DFT results

When C_i near the interface of nitrided SiO2 with polar-face 4H-SiC (5.6 Å into the amorphous SiO2 from interface 2, the C face, (000-1), of 4H-SiC against nitrided SiO2, bonded to 2 O + 1 Si at charge +2, bonded to 1 O + 2 Si at charge -2) is calculated with HISS (remark: one site in one model; includes a wider rearrangement of the stack; not converged with the cell's size; the same calculation in HSE06 missed its lab check), the (+2/0) charge transition level above the VBM of 4H-SiC is 1.35 eV.